Computed values

crystal  symmetry  system  measured  theory  remark  result
orthorhombic AlBa4Cu7O6Sc2  Imm2, orthorhombic  -  -  r2SCAN  -  calculated band gap 0.00 eV
rhombohedral AgAlAs2SeSr2  R3m, rhombohedral  -  -  HSE06  -  density 4.96 g/cm³; energy above competing phases 87 meV/atom
trigonal C36GeSi35  P3m1, trigonal  -  -  r2SCAN  -  bulk modulus 227 GPa
hexagonal Hf4Ni3Pd9  P-6m2, hexagonal  -  -  r2SCAN  -  volume 15.1 Å³/atom
monoclinic Cs11Ge16KMg2  P2_1, monoclinic  (111) face  -  r2SCAN  -  surface energy 0.18 J/m2
rhombohedral AlCaLaO6Ti  R3, rhombohedral  -  -  r2SCAN  -  magnetic moment 0.00 μB/atom
Cu2NiAlS4  P-42m  -  -  r2SCAN  the magnetic order is undecided  magnetic moment 0.00 μB/atom
tetragonal Be2BiCoNi4  P4/nmm, tetragonal  -  -  r2SCAN  -  density 8.55 g/cm³; energy above competing phases 95 meV/atom; cohesive energy 4.29 eV/atom; states at Fermi level 0.55 per eV per atom
trigonal Cu2I4Mg  P-3m1, trigonal  -  -  r2SCAN+rVV10  -  formation energy -0.63 eV/atom
tetragonal BaCaCl2H4Sr  I4mm, tetragonal  (110) face  -  r2SCAN  -  surface energy 0.45 J/m2
monoclinic CuNb3O8  P2_1/m, monoclinic  -  -  r2SCAN+U+rVV10  -  bulk modulus 34 GPa
WTeO6  R-3  -  -  r2SCAN  -  density 6.95 g/cm³; energy above competing phases 22 meV/atom; cohesive energy 5.01 eV/atom
monoclinic CsFO3Te  P2_1/c, monoclinic  (001) face  -  r2SCAN+rVV10  -  ionization potential 6.35 eV
monoclinic Ga2Ti5  P2_1/m, monoclinic  (010) face  -  PBEsol  -  surface energy 2.03 J/m2
SrAl2C2  Pnma  -  -  r2SCAN  -  calculated band gap 1.54 eV
trigonal F6Na2Rh  P-31m, trigonal  -  -  r2SCAN  -  formation energy -2.36 eV/atom
triclinic As7Ni7RhSSe8  P1, triclinic  -  -  r2SCAN  -  formation energy -0.34 eV/atom
monoclinic BrC2IO2Os  Cc, monoclinic  -  -  r2SCAN+rVV10  -  magnetic moment 0.00 μB/atom
tetragonal AlPdTe2  I-42d, tetragonal  (111) face  -  r2SCAN+rVV10  -  surface energy 0.20 J/m2
trigonal CN2O2Pr2  P-3m1, trigonal  -  -  r2SCAN  -  shear modulus 22 GPa; Young's modulus 62 GPa
monoclinic Cd24GeMg5Se30  C2, monoclinic  -  -  HSEsol  -  calculated band gap with spin-orbit coupling 1.03 eV; density 5.27 g/cm³; energy above competing phases 23 meV/atom
rhombohedral Ac2CsSb2Te2Y  R-3m, rhombohedral  -  -  the study of doping limits (r2SCAN+rVV10, against HSE06's band edges)  -  p-type doping limit above the valence-band top 0.08 eV; n-type doping limit below the conduction-band bottom -0.90 eV
SrSO4  P21/c  -  SrSO4 (α, rhombic, Pnma): density 3.96 g/cm³ (293 K)  HSE06  -  calculated least direct gap 8.09 eV; density 3.87 g/cm³; energy above competing phases 13 meV/atom
ZrGeO4  I41/a  Sb on Ge's site  -  the study of a defect in HSE06 (with r2SCAN's lattice and size correction)  -  dopant donor level below the conduction-band bottom, by HSE06 1.65 eV; defect's acceptor level by HSE06, above the valence-band top 4.13 eV; defect's deepest level by HSE06, from the nearer band edge 1.65 eV